PaAcS4 (space group P4/mmm, no. 123), for T = 300 K / r²SCAN+rVV10 / frequency at which the normalised accumulated lattice thermal conductivity reaches 50%: 47 cm^-1 / frequency at which the normalised accumulated lattice thermal conductivity reaches 90%: 196 cm^-1